DFT results

face-centered cubic Ba by DFT (PBEsol) => average DOS within approximately ±0.4 eV of the Fermi level 1.706 states/eV per atom, polycrystalline shear modulus in the Voigt-Reuss-Hill approximation 4.81 GPa, Young's modulus E in the Hill approximation 12.19 GPa, total energy with respect to the body-centered cubic phase 15.62 meV/atom, Poisson's ratio ν_H in the Hill approximation 0.268; vs experiment: Ba (A2, Im-3m): Young's modulus = 12.8 GPa (298 K); Ba (Im-3m): shear modulus = 4.86 GPa; Ba (bcc (A2), Im-3m): Poisson's ratio = 0.276
TaNb5N6 [R32], at 6 GPa by DFT (PBE) => average DOS within approximately ±0.4 eV of the Fermi level 0.116 states/eV per atom
zirconium titanium nitride (Zr3Ti4N7) [C2/m, monoclinic], +0.8% uniaxial strain along [001] by DFT (PBEsol) => average DOS within approximately ±0.4 eV of the Fermi level 0.402 states/eV per atom, E_strain 0.929 meV/atom, uniaxial stress (tension positive) 3.629 GPa
cobalt nickel silicide (Co3NiSi8) [R-3m, rhombohedral], -0.5% uniaxial strain along [11-20] by DFT (PBE) => average DOS within approximately ±0.4 eV of the Fermi level 0.277 states/eV per atom, E_strain 0.201 meV/atom, uniaxial stress (tension positive) -0.943 GPa